Simulation summary

Calculations on a free-standing 2D crystal of Bi2 S1 Te2 (No. 166) (2 layers) with PBE+D3(BJ) yield a cleavage energy of 0.43 J/m2.
Calculations on a free-standing 2D crystal of ordered W<sub>0.5</sub>Mo<sub>0.5</sub>O<sub>3</sub> (No. 26) (2 layers) with rev-vdW-DF2 yield a cleavage energy of 0.32 J/m2.